Calculated properties

Formula; Symmetry; Case; experiment; Method; Shear modulus of elasticity [GPa]; E-modulus [GPa]
MoOsB; Pnma; -; -; DFT-PBE; 89; 244
RbMg2HTe2; P4/mmm; -; -; r2SCAN+rVV10; 20.1; 49
GdAl3O6; P6_3/m; -; -; DFT-PBE; 85.3; 221
calcite-type InBO3; R-3c; -; -; DFT-PBE; 68; 176
CaSn3; Pm-3m; -; -; DFT (r2SCAN); 27; 69
AlSbO4; P-42_1m; -; -; DFT (r2SCAN); 132; 329
PdAg; Fd-3m; -; -; DFT (r2SCAN); 47; 126
CuZnAsSe4; I-4; -; -; r2SCAN+rVV10; 27.1; 68.6
TiV2O7; P2_1/m; -; -; r2SCAN+rVV10; 50; 119
LiF; -; -; shear modulus = 48 GPa (cubic, polycrystal, 293 K), Young's modulus = 110 GPa; r2SCAN+rVV10; 60; 145
U2O5; Cmcm; -; -; r2SCAN+U; 56.5; 153
VAuAl; P6_3/mmc; no spin; -; DFT (r2SCAN); 45; 125
ScPd4In3; P4/mmm; no spin; -; DFT-PBE; 33; 91
NaMn2P2; I4/mmm; -; -; DFT (r2SCAN); 33; 75
Ca4GdMg4; I4/mmm; -; -; DFT-PBE; 15; 37
Be6O3(BO3)2; C2/c; -; -; DFT (r2SCAN); 67; 179
ZnMoN2; P63/mmc; -; -; DFT (r2SCAN); 121; 317
Nd2MgSiO6; Fm-3m; no spin; -; DFT-PBE; 118; 291
GdAuIn; P-62m; -; -; DFT (r2SCAN); 41; 106
Ho2S3; Pnma; -; -; DFT-PBE; 43; 109
RbCuO; I4/mmm; -; -; r2SCAN+rVV10; 13; 34
ZrNiAl2; Cmcm; -; -; DFT (r2SCAN); 81; 204
GdS; Fm-3m; -; -; DFT (r2SCAN); 48; 123
Li2Mg5Ni3O10; P-1; -; -; DFT (r2SCAN); 112; 273